We ran transition-state theory with Eckart tunneling on ωB97M-V//ωB97X-D3(BJ) on the gas-phase ligand exchange RhCl(CO)2 + BH3 → RhH(CO)2 + BH2Cl (remark: not checked against measurements; in ωB97M-V at 300 °C it's limited by collisions, so only an upper bound; overstated, as the saddle lies below the reactants; the pair may be trapped as a complex) and found that its log10 of the rate constant in cm³ molecule⁻¹ s⁻¹ (100 °C, high-pressure limit) is -9.2, its log10 of the rate constant in cm³ molecule⁻¹ s⁻¹ (200 °C, high-pressure limit) is -9.2, its log10 of the rate constant in cm³ molecule⁻¹ s⁻¹ (300 °C, high-pressure limit) is -9.1 and its log10 of the rate constant in cm³ molecule⁻¹ s⁻¹ (400 °C, high-pressure limit) is -9.1. When an O atom (neighbours Ga at 1.83 Å (which has 4 O), Zn at 1.95 Å (4 O), In at 2.04 Å (6 O); 2.49 Å from the defect) at interstitial H (charge -1; as H on metal; nearest metals Zn at 1.6 Å, Zn at 1.7 Å, Zn at 2.9 Å, In at 2.9 Å and Ga at 3.0 Å) in amorphous oxide with a metal composition of In:Ga:Zn = 5:1:3 is calculated with r2SCAN ΔSCF (remark: not checked against measurements; a learned potential made the glass; usually not the lowest form at this charge; without the cell's charged background, about 0.2 eV higher per unit of positive charge), the core-level O 1s binding-energy shift (relative to its element's mean in the defect-free film) is -0.41 eV.